r²SCAN with HSE06 band edges + a hydrogenic model with r²SCAN's band mass predicts that Re on In's site in wurtzite InN [P63mc] (with chemical potentials relative to the elements of -0.07 eV for Re and 0 eV for In) (remark: an unsure finite-size correction; not checked against measurements) has a charge-state +3 formation energy (E_F at the VB maximum) of -2.59 eV, a charge-state +2 formation energy (E_F at the VB maximum) of -1.96 eV, a charge-state +1 formation energy (E_F at the VB maximum) of -1.30 eV and a charge-state 0 formation energy (E_F at the VB maximum) of -0.63 eV.
r²SCAN+rVV10 with HSE06 band edges + a hydrogenic model with r²SCAN's band mass gives a germanium substitutional on antimony in BiSbTe3 [No. 10] (atomically ordered alloy, growth limit most favourable to defect formation, germanium and antimony chemical potentials of -0.26 and -0.33 eV, respectively, measured from the elements) (remark: an unsure finite-size correction; not checked against measurements) a charge-state 0 formation energy (E_F at the VB maximum) of 0.42 eV.
r²SCAN+rVV10 with HSE06 band edges predicts that a tin substitutional on antimony in ordered Ga0.5Al0.5Sb [No. 115] (atomically ordered alloy, growth limit most favourable to defect formation, tin and antimony chemical potentials of 0 and -0.41 eV, respectively, measured from the elements) (remark: not checked against measurements) has a charge-state 0 formation energy (E_F at the VB maximum) of 0.97 eV, a charge-state -1 formation energy (E_F at the VB maximum) of 1.00 eV and a midgap formation energy of 0.46 eV.
r²SCAN+rVV10 with HSE06 band edges + a hydrogenic model with r²SCAN's band mass gives interstitial boron in galena (PbS) (under the most favourable growth conditions for the dopant, Δμ_B = -0.15 eV relative to the elemental phase) (remark: a lower state may be missing; not checked against measurements) a charge-state 0 formation energy (E_F at the VB maximum) of 3.04 eV.
r²SCAN with HSE06 band edges gives interstitial phosphorus in ordered inverse spinel Zn2SnO4 [No. 91] (under the most favourable growth conditions for the dopant, Δμ_P = -1.92 eV relative to the elemental phase) (remark: a lower state may be missing; an unsure finite-size correction; not checked against measurements) a charge-state +5 formation energy (E_F at the VB maximum) of -7.13 eV, a charge-state +3 formation energy (E_F at the VB maximum) of -3.24 eV and a midgap formation energy of 1.05 eV.
r²SCAN+rVV10 with HSE06 band edges predicts that a nitrogen substitutional on tellurium in alpha-GeTe [No. 160] (optimal growth conditions for doping, N at -1.03 eV and Te at -0.08 eV on a chemical-potential scale where the pure elements are 0) (remark: not checked against measurements) has a charge-state -2 formation energy (E_F at the VB maximum) of 3.19 eV and a charge-state -3 formation energy (E_F at the VB maximum) of 3.31 eV.
r²SCAN with HSE06 band edges gives interstitial Ag in MgAl2O4 spinel [Fd-3m] (in the growth that favours it most, with chemical potentials relative to the elements of 0 eV for Ag) (remark: a lower state may be missing; an unsure finite-size correction; not checked against measurements) a charge-state +4 formation energy (E_F at the VB maximum) of 0.16 eV and a charge-state +3 formation energy (E_F at the VB maximum) of 0.23 eV.
DFT-HSE06 predicts that a barium substitutional on silicon in beta-Si3N4 [No. 176] (each chemical potential set to the energy per atom of the pure element) (remark: not checked against measurements) has a charge-state +1 formation energy (E_F at the VB maximum) of 8.00 eV and a charge-state 0 formation energy (E_F at the VB maximum) of 8.53 eV.
r²SCAN+rVV10 with HSE06 band edges gives Li on Bi's site in rhombohedral Bi2Te3 [R-3m] (in the growth that favours it most, with chemical potentials relative to the elements of -1.77 eV for Li and -0.67 eV for Bi) (remark: not checked against measurements) a charge-state -2 formation energy (E_F at the VB maximum) of 1.19 eV and a midgap formation energy of 0.34 eV.
r²SCAN with HSE06 band edges predicts that a lanthanum substitutional on indium in ordered In0.25Al0.75As [No. 215] (atomically ordered alloy, growth limit most favourable to defect formation, lanthanum and indium chemical potentials of -3.61 and -0.74 eV, respectively, measured from the elements) (remark: the defect may not keep this charge in a larger cell; not checked against measurements) has a charge-state -1 formation energy (E_F at the VB maximum) of 5.13 eV.
r²SCAN with HSE06 band edges gives a gadolinium substitutional on boron in BN [No. 216] (optimal growth conditions for doping, Gd at -2.75 eV and B at -1.6 eV on a chemical-potential scale where the pure elements are 0) (remark: not converged with the cell's size; the guest's 4f shell is frozen; not checked against measurements) a charge-state +2 formation energy (E_F at the VB maximum) of 11.26 eV, a charge-state 0 formation energy (E_F at the VB maximum) of 12.01 eV and a midgap formation energy of 12.01 eV.
r²SCAN+rVV10 with HSE06 band edges predicts that interstitial Mo in Ge4Se3S [P-1] (an ordered alloy, in the growth that favours it most, with chemical potentials relative to the elements of -1.78 eV for Mo) (remark: a lower state may be missing; not checked against measurements) has a charge-state +3 formation energy (E_F at the VB maximum) of 2.43 eV, a charge-state +2 formation energy (E_F at the VB maximum) of 2.89 eV, a charge-state +1 formation energy (E_F at the VB maximum) of 3.61 eV, a charge-state 0 formation energy (E_F at the VB maximum) of 4.08 eV, a charge-state -1 formation energy (E_F at the VB maximum) of 5.14 eV and a charge-state -2 formation energy (E_F at the VB maximum) of 6.14 eV.